Calculated properties

Task: estimate the r²SCAN+rVV10//rev-vdW-DF2 result for the formation of CH$_{3}$C(CH$_{2}$)(CH$_{3}$)NH$_{2}$* and H* from (CH$_{3}$)$_{3}$CNH$_{2}$* on the Ru(0001) slab with EtCp preadsorbed at a surface density of 1.9 nm⁻² (slab area 1.59 × 10⁻¹⁴ cm² per cell) (remark: the same calculation in rev-vdW-DF2 missed its lab check on clean surfaces' barriers; the clean surface's cell may differ in width).
Answer: E$_{TS}$(covered) − E$_{TS}$(clean), both relative to the gas phase 0.60 eV

Task: estimate the RPBE//rev-vdW-DF2 result for the reaction of adsorbed N$_{2}$H$_{4}$ with adsorbed Cl to give adsorbed NH$_{2}$NH and adsorbed HCl on Mo(110) pre-covered with 8.9 Cl atoms per nm² (slab area 1.12 × 10⁻¹⁴ cm² per cell) (remark: the barrier may be too high, as the path starts above the reactants' lowest state; the layer rearranges into a higher form than its reference, and a lower one may exist; it binds differently on the clean surface; the clean surface's value is doubtful).
Answer: E$_{TS}$(covered) − E$_{TS}$(clean), both relative to the gas phase 1.95 eV